LDA run on monoclinic C2H5F6N2Sb in P2_1/c, No. 14 finished: calculated smallest valence-to-conduction band gap at the same k-point = 4.224 eV
HSE06+D3 run on H6SeSBr2 in R3m, +1% biaxial strain in the (0001) plane, other dimensions held finished: calculated smallest valence-to-conduction band gap at the same k-point = 5.542 eV, mh* (harmonic average over directions) = 0.868 m_e